Simulation summary

triclinic GaIn3Se2S4 [P1, triclinic] by DFT-LDA => In3GaS6–In3GaSe6 mixing energy (R3 endmembers as reference) 8.955 meV atom⁻¹